r2SCAN+rVV10 gives CuZn2AlSe4(101) surface (I-42m) a specific surface energy of 0.7 J/m^2. r2SCAN+rVV10 predicts that Mg6TiO8(211) surface (Fm-3m) has a specific surface energy of 2.2 J/m^2. r²SCAN gives rutile ruthenium dioxide(110) surface a specific surface energy of 1.2 J/m^2. r²SCAN gives the (01-15) surface of Zr8N5 (R-3m) a specific surface energy of 2.1 J/m^2. r²SCAN predicts that the (10-11) surface of V2Mn3Al (P-3m1) has a specific surface energy of 2.4 J/m^2. r²SCAN gives KY(SeO3)2(102) surface (Pnma) a specific surface energy of 0.4 J/m^2. r2SCAN+rVV10 gives As16S17(210) surface (P2) a specific surface energy of 0.2 J/m^2. PBEsol predicts that ZrMnSi2(101) surface (Immm) has a specific surface energy of 2.2 J/m^2.